bare monoclinic HfO2(001), intact adsorbed GaEt3, coverage 0.95 per nm² by r2SCAN on r2SCAN+rVV10 geometries (remark: the surface is metastable, as it has a lower form) → ΔVL on adsorption with respect to the adsorbate-free substrate -0.42 eV
uncovered (100) face of Si0.5Ge0.5, reconstructed into asymmetric dimers with primitive (2×2) periodicity, reacted SiH2Cl2 (split into ClH2Si (on Ge) and Cl (on Si)), coverage 0.82 per nm² by r2SCAN on r2SCAN+rVV10 geometries (remark: one random arrangement of the alloy; other products may be lower) → ΔVL on adsorption with respect to the adsorbate-free substrate 0.04 eV